Computed values

monoclinic hafnium(IV) oxide, Ba_{Hf}–S_{O} complex, lowest-energy structure taken separately for each charge / r2SCAN meta-GGA (remark: not checked against measurements) / relaxation volume (charge 0): 20.4 Å³ / slope of the formation energy with tensile biaxial strain in the (001) plane (charge 0): -477 meV/% / slope of the formation energy with tensile strain under uniaxial stress along [100] (charge 0): -160 meV/%
gaseous AlCl2(iPr-amd), name: dichloro(N,N'-diisopropylacetamidinato)aluminium / G0W0@ωB97X-D3(BJ)//ωB97X-D3(BJ) (remark: not checked against measurements) / binding energy of occupied level 2 (counted from the highest, with levels of like energy grouped): 10.8 eV / binding energy of occupied level 3 (counted from the highest, with levels of like energy grouped): 11.1 eV / binding energy of occupied level 4 (counted from the highest, with levels of like energy grouped): 11.2 eV / binding energy of occupied level 5 (counted from the highest, with levels of like energy grouped): 11.9 eV / binding energy of occupied level 6 (counted from the highest, with levels of like energy grouped): 12.1 eV / binding energy of occupied level 7 (counted from the highest, with levels of like energy grouped): 12.5 eV
H_fcc/Ru(0001) at θ_H = 1, C atom (in a molecule with no bond to the surface; bonded to 3 H and C; one of 2 alike) of intact adsorbed SiMe3(NEt2), adsorbed at an areal density of 0.99/nm² / r2SCAN on r2SCAN+rVV10 geometries (remark: at best metastable, as a reacted form is lower) / Bader charge of C (ground state): -0.01 e / Bader charge of C (with the core hole, counting its charge): -1.10 e / adsorbate's gain of Bader electrons with the core hole (which overstates the charge transfer): 0.23
the transition state for diffusion of F into the Si-terminated hexagonal MoSi2(10-11) surface, the most weakly bound atom of an adsorbed layer of 9.8 F atoms/nm² (7 per cell), with the others left on the surface, between its most stable site up to 2.15 Å deep and that 2.15 to 4.3 Å deep / rev-vdW-DF2 / largest displacement of a host atom (in the cell, from all its F atoms together): 1.54 Å / strain energy of the host lattice (in the cell, from all its F atoms together): 5.40 eV
β-Ga2O3 (space group C2/m), C on O's site next to Ge on Ga's site, in its lowest form at each charge / DD-r2SCAN (remark: not checked against measurements) / relaxation volume (charge -1, Fermi level at the valence band top): 7.7 Å³ / relaxation volume (charge -1, Fermi level at the conduction band bottom): 0.5 Å³ / slope of the formation energy with tensile biaxial strain in the (001) plane (charge -1, Fermi level at the valence band top): -159 meV/% / slope of the formation energy with tensile strain under uniaxial stress along [100] (charge -1, Fermi level at the valence band top): -67 meV/%
amorphous oxide of Ga and Zn in the atomic ratio 1:5, O atom (bonded to 1 Ga and 2 Zn at 1.85 to 2.05 Å), non-defective cell, melt-quench realization 4 / r2SCAN with semicore states (remark: such values missed their lab check; a learned potential made the glass) / quadrupole coupling C_Q of ¹⁷O: 4.12 MHz
hydroxylated monoclinic ZrO2(-111), with 4.5 bridging OH per nm², C atom (in C4H11N2Zr; bonded to 3 H and N; one of 3 alike) of the adsorbed product of the step O-Zr(NMe2)3* → O-Zr(NMe2)(NMeCH2)* + HNMe2 (earlier: Zr(NMe2)4 binds at O-H and loses NMe2 as HNMe2), coverage 0.75 per nm² / r2SCAN ΔSCF on r2SCAN+rVV10 geometries (remark: not checked against measurements; the product may have lower forms) / core-level C 1s binding-energy shift (relative to C bonded to 3 H and N in gaseous Zr(NMe2)4, a mean over 8 such atoms): -0.79 eV / initial-state part of the C 1s shift (relative to C bonded to 3 H and N in gaseous Zr(NMe2)4, a mean over 8 such atoms): 0.36 eV / final-state (screening) part of the C 1s shift (relative to C bonded to 3 H and N in gaseous Zr(NMe2)4, a mean over 8 such atoms): -1.15 eV
H diffusion into the Si-terminated ZrSi₂(021) surface, axes c < a < b, weakest-bound atom of a 9.8 H atoms/nm² adlayer (6 per cell), others kept on the surface, from its most stable surface site to its most stable site within 2.58 Å below the surface / r2SCAN+rVV10 on rescaled rev-vdW-DF2 geometries (remark: not checked against measurements) / overall barrier (without zero-point energy): 1.21 eV
4H-carborundum, F_{C}–Ge_{Si} complex, 4H host, complex of charge -1 spanning the C site (4 Si atoms 1.88–1.90 Å away) and the Si site (4 C atoms 1.88–1.89 Å away) / r2SCAN meta-GGA (remark: such values missed their lab check) / initial-state C 1s binding-energy shift from the perfect crystal (one atom 3.5 Å from the defect's centre, the higher in value of 2 sorts there): 0.09 eV / initial-state C 1s binding-energy shift from the perfect crystal (one atom 3.6 Å from the defect's centre): -0.34 eV / initial-state C 1s binding-energy shift from the perfect crystal (one atom 5.5 Å from the defect's centre): -0.44 eV / initial-state C 1s binding-energy shift from the perfect crystal (one atom 5.6 Å from the defect's centre): -0.45 eV
α-cristobalite SiO₂(101) surface with 4.9 single silanol groups/nm², reaction O-W(NtBu)2(NMe2)* + H2O2 → O-W(NtBu)2(OOH)* + HNMe2 (co-reactant's ligand exchange; following O-H* + W(NtBu)2(NMe2)2 → O-W(NtBu)2(NMe2)* + HNMe2; the grafted W is bonded to one O of the surface), cell area 1.63 nm² / HSE06-D3(BJ)//r2SCAN+rVV10 (remark: r2SCAN+rVV10 missed its lab check on barriers) / activation barrier (from the adsorbed state): 0.66 eV / transition-state energy (relative to the separated reactants): -0.07 eV / reverse barrier (from the adsorbed products): 0.77 eV / overall barrier (largest rise from any state to a later one, desorption included): 0.93 eV
Ru substituting for Al at the (211) twin boundary in θ-CuAl2, 1.36 solute atoms per nm² / r2SCAN + Landauer transport (remark: this method missed its lab check on pure metals' clean boundaries; may include another fault beside the boundary; may not be converged) / specific resistance added to the clean boundary's: 0.164 fΩ m² / specific resistance: 1.08 fΩ m² / mean electron reflection probability: 50.7 % / Landauer conductance per area: 0.4699 ×10¹⁵ S/m²
Ta₂AlC (space group No. 194), F at a vacancy trap on the Al sublattice / RPBE on rescaled r2SCAN geometries (remark: not checked against measurements) / log10 of the vacancies per host atom needed to trap half of the F (100 °C): -15.7 / log10 of the vacancies per host atom needed to trap half of the F (400 °C): -9.1 / log10 of the vacancies per host atom needed to trap half of the F (800 °C): -6.0
defect complex of an oxygen vacancy and an added nitrogen atom near the a-Al₂O₃/a-InGa₃Zn₂O₈ heterointerface, 0.8 Å into the a-InGa₃Zn₂O₈ from interface 2 / HSE06 hybrid DFT (remark: one site in one model; the passivant doesn't stay bonded at the defect) / net spin moment (charge state +5): 0.00 μB / length of the N atom's shortest bond, to O (charge state +5): 1.224 Å / intrinsic atomic orbital (IAO) charge of the N atom (charge state +5): 0.38 e
tetragonal (P42/nmc) HfO2 with Mg on 3.12% of the cation sites, compensating vacancies on 1.56% of the O sites and uncompensated vacancies on 3.12% of the O sites, stress-free, one quasi-random Hf31MgO61 cell / DFT (PBEsol) (remark: not checked against measurements; the tetragonal cell is distorted, and is tetragonal only on average; the atoms moved further after the cell was relaxed, which leaves some stress) / shortest edge of the pseudocubic cell: 5.047 Å / middle edge of the pseudocubic cell: 5.053 Å / longest edge of the pseudocubic cell: 5.140 Å
amorphous InGaZnO4 of low density (4.75 g/cm³), O atom (bonded to 1 Ga and 2 Zn; 2.82 Å from the defect) at an O vacancy holding one H (charge -1; as H on metal; the missing O was bonded to 3 In; nearest metals In at 1.7 Å, In at 1.7 Å, In at 2.2 Å, Zn at 3.1 Å and Zn at 3.3 Å) / HSE06 on r2SCAN geometries (remark: such values missed their lab check; a learned potential made the glass; it may ionize in a larger cell; metals trap two of the electrons, and in HSE06 such forms are almost never as stable as charge +1) / quadrupole coupling C_Q of ¹⁷O: 5.63 MHz
SiH₃-SiH₃ + HF reaction in water (Si–Si cleavage, cluster model of Si), no explicit water beyond the model, etchant concentration 1 mol·L⁻¹, direct mechanism, no adduct formed / r2SCAN-D4/SMD//B3LYP-D4 (remark: this method missed its lab check) / Gibbs energy of the reactant complex relative to the separated reactants (25 °C): 17.2 kJ/mol / Gibbs energy of the transition state relative to the separated reactants (Si-F forms, Si-Si breaks and H transfer, 25 °C): 171.3 kJ/mol / Gibbs energy of the product complex relative to the separated reactants (25 °C): -85.2 kJ/mol
In-Ga-Zn oxide (amorphous, 10:1:1 metal atomic ratio), Zn atom (bonded to 4 O; 3.07 Å from the defect) at an O vacancy (charge +2; the missing O was bonded to 3 In and 1 Zn; nearest metals In at 2.0 Å, Zn at 2.2 Å, In at 2.2 Å, In at 2.9 Å and Zn at 3.1 Å) / r2SCAN meta-GGA (remark: not checked against measurements; a learned potential made the glass; includes a lasting rearrangement of the glass; without the cell's charged background, about 0.2 eV higher per unit of positive charge; with the core hole its sign may differ) / initial-state Zn 1s binding-energy shift (relative to its element's mean in the defect-free film): 0.36 eV / initial-state Zn 1s binding-energy shift (relative to the same atom without the defect): 0.08 eV
beryllium-doped Hf₀.₅Zr₀.₅O₂ in the polar Pca2_1 phase, Be on 3.12% of cation sites with compensating V_O on 1.56% of O sites, film orientation (111), biaxial strain 0%, one Zr₁₆Hf₁₅BeO₆₃ SQS, switching path: uniform, via Pbcm, oxygen through the cation planes / HSE06 on r2SCAN+rVV10 geometries / calculated band gap (at the transition state): 5.14 eV
polar orthorhombic (Pca21) Hf0.5Zr0.5O2 with Sr on 3.12% of the cation sites and W on 3.12% of the cation sites, stress-free, one quasi-random Hf15Zr15SrWO64 cell, uniform polarization reversal with oxygen crossing the cation planes, through Pbcm / r2SCAN+rVV10 (remark: this method missed its lab check; real films switch at far lower fields) / intrinsic coercive field from the path's steepest slope (forward): 16.0 MV/cm / intrinsic coercive field from the path's steepest slope (backward): 17.4 MV/cm
wurtzite AlN co-doped with In (12.5% of cation sites) and Y (12.5% of cation sites), stress-free, single Al₃₆In₆Y₆N₄₈ special quasirandom structure, lowest-barrier path found without constraints for polarization reversal in 48 formula units / DFT (PBEsol) (remark: not checked against measurements) / switching barrier: 76.9 meV per formula unit
HfSi2 (space group Cmcm), C49 structure, axes c < a < b, in tension along [001], other stresses relaxed / r2SCAN meta-GGA (remark: not checked against measurements; in r2SCAN an instability sets in before the peak) / engineering tensile strain at the peak stress: 25 %
amorphous oxide of In and Ga in the atomic ratio 3:1, In atom (with a share of the trapped electrons; neighbours O at 2.06, 2.10, 2.24 and 2.32 Å; nearest metal In at 2.66 Å; 5.21 Å from the defect) at interstitial H (charge -1; as a hydroxyl; nearest metals In at 2.5 Å, In at 2.5 Å, In at 2.8 Å, In at 3.0 Å and In at 3.3 Å) / HSE06 on r2SCAN geometries (remark: such values missed their lab check, which had only other elements; a learned potential made the glass; it may ionize in a larger cell; metals trap two of the electrons, and in HSE06 such forms are almost never as stable as charge +1; includes a lasting rearrangement of the glass) / quadrupole coupling C_Q of ¹¹⁵In: 205 MHz / field-gradient asymmetry η: 0.45
S diffusion toward the surface at the Si-terminated (011) face of RhSi in the MnP-type structure, b < a < c setting, 1.3 S/nm², from the most stable site 2.15–4.3 Å deep to the most stable site within 2.15 Å of the surface / BEEF-vdW on rescaled rev-vdW-DF2 geometries (remark: not checked against measurements; a whole plane shifted sideways, so it may depend on the slab's size; a lower route may have been missed; the saddle leads to a state with a displaced host atom) / overall barrier (without zero-point energy): 1.66 eV
wurtzite ZnO (space group P63mc), N on O's site next to interstitial H, net spin 1 μB at charge +1 and 0 μB at charge 0, in a metastable form at charge +1 / HISS (remark: such values missed their lab check) / vertical emission energy if radiative (electron capture at charge +1): 1.14 eV / vertical photoionization energy (hole release from charge +1): 2.32 eV
S migration toward the Si-terminated (110) face of Mo₃Si from below, 1.5 × 10¹⁴ S atoms/cm², migration from the most favorable site 2.15–4.3 Å deep to the most favorable one no deeper than 2.15 Å / RPBE on rescaled rev-vdW-DF2 geometries (remark: not checked against measurements; metastable, as a structure with a displaced host atom lies over 1 eV lower) / overall barrier (without zero-point energy): 0.93 eV
h-boron nitride, Al_{B}, μ_tot(q = -1) = 1 μB, μ_tot(q = -2) = 0 μB / DD-r2SCAN (remark: one charge is never the lowest (negative U); such values missed their lab check) / vertical photoionization energy (electron release from charge -2): 2.01 eV / vertical emission energy if radiative (hole capture at charge -2): 4.73 eV
In-Ga-Zn oxide (amorphous, 3:1:1 metal atomic ratio), O atom (bonded to 2 In, 1 Ga and 1 Zn; 2.74 Å from the defect) at interstitial H (charge -1; as a hydroxyl; nearest metals Ga at 2.5 Å, In at 2.6 Å, In at 2.7 Å, Zn at 2.8 Å and In at 2.8 Å) / r2SCAN meta-GGA (remark: not checked against measurements; a learned potential made the glass; it may ionize in a larger cell; metals trap two of the electrons, and in HSE06 such forms are almost never as stable as charge +1; without the cell's charged background, about 0.2 eV higher per unit of positive charge; with the core hole its sign may differ) / initial-state O 1s binding-energy shift (relative to its element's mean in the defect-free film): 0.15 eV / initial-state O 1s binding-energy shift (relative to the same atom without the defect): -0.52 eV
gaseous La(NHMe)3, name: tris(methylamido)lanthanum / r2SCAN-D4//ωB97X-D3(BJ) (remark: not checked against measurements) / vertical ionization energy: 6.65 eV / adiabatic ionization energy (the cation is rearranged): 6.67 eV / adiabatic electron affinity: 0.25 eV / anion vertical detachment energy: 0.34 eV
GaAs (gallium monoarsenide) (space group No. 216), Mn_Ga at the As core of the perfect 60° dislocation, Burgers vector 1/2⟨110⟩, line along ⟨110⟩, glide plane (111), core structure: glide set, with a 5/7 ring and a single period, one defect per 16.0 Å of line / r2SCAN meta-GGA (remark: not checked against measurements; includes the potential of a charged line, which depends on the cell) / transition level above the bulk valence band (0/-1, at the core): 0.32 eV
Mo(211) slab, initially bare, with N surface coverage of 8.3 atoms per square nanometre, reaction 1/2 N2(g) → N(surface), 0.97 nm² supercell / RPBE//r2SCAN+rVV10 (remark: r2SCAN+rVV10 missed its lab check; a rebuilt layer, which a real surface needn't reach; r2SCAN+rVV10's magnetism here may be an artefact) / mean reaction energy (from zero up to this coverage): -1.15 eV / mean reaction energy (from 6.2 per nm² up to this coverage): -1.23 eV
amorphous oxide of Ga and Zn in the atomic ratio 2:1, Zn atom (bonded to 4 O; 3.82 Å from the defect) at an O vacancy (charge 0; the missing O was bonded to 3 Ga; nearest metals Ga at 1.4 Å, Ga at 1.6 Å, Ga at 2.0 Å, Zn at 3.4 Å and Ga at 3.5 Å) / r2SCAN meta-GGA (remark: such values missed their lab check; a learned potential made the glass) / quadrupole coupling C_Q of ⁶⁷Zn: -32.2 MHz / field-gradient asymmetry η: 0.47
diamond-cubic germanium (space group No. 227), Ir_{Ge}, neutral charge state, 1 unpaired electron, defect concentration 1 × 10²⁰ cm⁻³ / HSE06 (partly with r2SCAN force constants) + T-matrix and Boltzmann transport (remark: the same calculation in r2SCAN missed its lab check; leaves out scattering by the defect's spin or reorientation; from a small supercell, whose images affect the defect strongly) / mean phonon-defect scattering rate (0.5 THz): 0.22 ns⁻¹ / mean phonon-defect scattering rate (1 THz): 6.9 ns⁻¹ / mean phonon-defect scattering rate (1.5 THz): 200 ns⁻¹ / mean phonon-defect scattering rate (2 THz): 100 ns⁻¹ / mean phonon-defect scattering rate (3 THz): 65 ns⁻¹ / mean phonon-defect scattering rate (4 THz): 23 ns⁻¹